Task: estimate the r2SCAN+rVV10 result for the band of the skeletal bend at CH bonded to two C (mixed with the C-C stretch of CH bonded to two C; skeletal bend at C bonded to two C and Si; the 2nd highest in wavenumber of 4 such; one mode per cell) at the reacting site after the step O-H* + SiPh(OMe)3 → O-SiPh(OMe)2* + MeOH on hydroxylated α-Al2O3(0001) surface with 15.3 bridging OH groups per nm² (1.4 nm² cell) (remark: the product may have lower forms).
Answer: relative contribution of the named vibration to the band 44 %